Calculated properties

reaction Ir(cod)(Cp)* + O* → Ir(Cp)* + cyclo[CH(O)CH2CH2CHCHCH2CH2CH]* on Ir(211), cod: 1,5-cyclooctadiene
functional: rev-vdW-DF2
remark: this method puts whole depositions too far uphill
reaction energy for separately adsorbed reactants and products: -2.62 eV

decomposition of adsorbed Si(CH3)3(OC(CH3)(CHC(CH3)(O))) to adsorbed acetylacetonate and adsorbed Si(CH3)3 on Mo(110), acac: acetylacetonate
functional: RPBE//rev-vdW-DF2
remark: not checked against measurements
reaction energy for separately adsorbed reactants and products: -0.65 eV

loss of one I atom from adsorbed SiI4 to the Co/Si-terminated CoSi(100) surface, leaving SiI3* and I*
functional: RPBE//rev-vdW-DF2
remark: not checked against measurements; an adsorbate has partly split
reaction energy for separately adsorbed reactants and products: -0.55 eV

pristine Ru(0001), reaction [C2H5O]* + HfCp(NMe2)3 → NMe2* + [C2H5O]Hf(C5H5)(NMe2)2 (HfCp(NMe2)3 = (cyclopentadienyl)tris(dimethylamido)hafnium) at a full inhibitor layer of ethanol (bound by EtOH → C2H5O* + ½ H2; 5.7 per nm²), cell footprint 1.57 nm²
functional: rev-vdW-DF2//r²SCAN+rVV10
remark: not checked against measurements
energy of the adsorbed products relative to the separated reactants: -0.07 eV
E(separated products) − E(separated reactants): 0.07 eV